Computed values

Crystal & Symmetry & System & Functional & d$_{NN}$(O–F) at q = +2 [Å] & Δr(O) from the lattice site, q = +2 [Å] \\
\hline
alpha-AlF3 & R-3c & O on F's site & HSE06 hybrid DFT & 1.31 & 0.60 \\